## Ru(0001), with a quarter layer of O in hcp hollows (2×2), C atom (bonded to H and 2 C) of intact adsorbed Pt(MeCp)Me3, coverage 0.99 per nm²
r2SCAN ΔSCF on r2SCAN+rVV10 geometries results
remark: not checked against measurements; partly dissociated, with a bond stretched by over 18%
core-level C 1s binding-energy shift (relative to C bonded to H, 2 C and Pt in gaseous Pt(MeCp)Me3, 1.42, 1.43 and 2.33 Å from its heavy neighbours, after adding the adsorbate-free surface's work function): -1.50 eV
initial-state part of the C 1s shift (relative to C bonded to H, 2 C and Pt in gaseous Pt(MeCp)Me3, 1.42, 1.43 and 2.33 Å from its heavy neighbours, after adding the adsorbate-free surface's work function): 0.51 eV
final-state (screening) part of the C 1s shift (relative to C bonded to H, 2 C and Pt in gaseous Pt(MeCp)Me3, 1.42, 1.43 and 2.33 Å from its heavy neighbours, after adding the adsorbate-free surface's work function): -2.01 eV